Simulation summary

Formula  Space group  Method  Compression modulus [GPa]
PdAuNiSn₂  P3m1  DFT (PBEsol)  124
CsNa2TaS4  I-42m  DFT (PBEsol)  22
Sr₂Pd₄AuGa₃  P-4m2  PET-MAD-S 1.6 (machine-learned potential)  86
ZrSi₂C₃  Cm  r2SCAN meta-GGA  189
Sc4TiIn5  P4/mmm  PET-OMat-S (machine-learned potential)  68
Na₄In₄As₃P  P1  DFT (PBEsol)  31
Al3SbAs2  Cmcm  r2SCAN meta-GGA  81
NaAg3ZrSe2S2  Cmm2  DFT (PBEsol)  37
MoW₃Pt₄  Fmm2  PET-OMAD-S (machine-learned potential)  302
Ti₄Ni₂P₃  Amm2  DFT (PBEsol)  194
PbCdSn₂Se₃S  Cm  DFT (PBEsol)  57
Mg₂PdAu₆  C2/m  PET-OMat-S (machine-learned potential)  115
Cd₂ZnHg₅S₆Se₂  P1  MACE-MPA-0 (machine-learned potential)  46
Ca₃Ni₂Ga₃  C2/m  MACE-MPA-0 (machine-learned potential)  42
La₃NTeSe  P2₁/m  DFT (PBEsol)  49
FeIr4Rh3  C2/m  PET-OMat-S (machine-learned potential)  192